First-principles data

Q: What does DFT (r2SCAN) give for an Y substitutional on Ta in Ta3Sn [Pm-3n] (on 1 of 24 sublattice sites)?
A: The substitution energy E_sub is 1.1 eV.

Task: estimate the DFT (r2SCAN) result for a neutral Si-on-Cu antisite in ZrNbCu2Si4 [P4mm] (32-atom cell, from the pure elements).
Answer: defect formation energy 1.2 eV

Q: What does DFT (PBEsol) give for a Sb substitutional on Ti in AgCrTiS4 [I212121] (on 1 of 4 sublattice sites) (remark: doubtful)?
A: The total spin magnetic moment of the cell is 11 Bohr magnetons.

Q: What does DFT (PBEsol) give for the neutral K self-interstitial in KNaTeBr6 [P312] (27-atom supercell, elemental reference states) (remark: doubtful)?
A: The defect formation energy is -1.9 eV.

Q: What does DFT (PBEsol) give for a Zr substitutional on Ti in gamma TiAl (on 1 of 16 sublattice sites)?
A: The near-Fermi-level density of states (DOS, window half-width ≈ 0.4 eV) is 0.892 states/eV per atom.

Task: estimate the DFT (PBEsol) result for Pt4NiPd3Ge4 [I-42m] (remark: doubtful: the cell and its end members may not have kept one structure).
Answer: mixing energy relative to PtNiGe and PtPdGe in the P4/nmm structure 9.796 meV/atom

Q: What does HISS give for the (010) Ca6Zn5Ga surface [Cmmm] (d_slab = 22.9 Å)?
A: The theoretical bandgap energy is 0.0 eV.

Q: What does SCAN give for a neutral P-site vacancy in Ga4N3P [I-42m] (32-atom supercell, elemental reference states) (remark: doubtful: it includes the strain energy of another functional's geometry)?
A: The defect formation energy is 3.1 eV.

Task: estimate the hybrid DFT (HSE06) result for the (0001) Pt2Cu surface [P63/mmc] (d_slab = 6.6 Å) (remark: doubtful).
Answer: vacuum work function 6.0 eV

Q: What does r²SCAN+D4 give for the (110) Sr2Ca surface [I4/mmm] (d_slab = 8.7 Å)?
A: The vacuum work function is 2.6 eV.

Q: What does hybrid DFT (HSE06) give for the (10-11) BaSi2 surface [P6/mmm] (d_slab = 11.6 Å)?
A: The vacuum work function is 3.0 eV.

In the lab, undoped As2Te3 (monoclinic, C2/m) shows a band gap of 1.0 eV (0 K).
Q: What does r²SCAN+D3(BJ) give for an In substitutional on Te (3-fold site) in beta-As2Te3 (on 1 of 21 sublattice sites)?
A: The theoretical maximum bandgap in the neighbourhood of the Fermi energy is 0.241 eV and the theoretical energy gap between occupied and unoccupied states is 0.000 eV.